When SrBaO4 in C2/m is calculated with r2SCAN+D3(BJ)-ATM, the min. optical phonon freq. at Γ (imag. as negative) is 87.30 1/cm, the ⟨ε∞⟩ is 3.263 and the directionally averaged long-wavelength refractive index is 1.806. When Be2SnGeP4 in I-4 (-1% biaxial strain in the (001) plane) is calculated with HSE, the strain perpendicular to the (001) plane is 0.721 %.